{"compound": "Cu", "space_group": "Fm3̄m", "system": "pair of substitutional magnesium (replacing copper) and interstitial oxygen atoms, cell with 108 lattice sites, defect–defect distance 1.90 Å, 4 bridging host atoms, O 5-fold coordinated to Cu", "method": "r2SCAN meta-GGA", "shortest O-Cu distance [Å]": 1.98}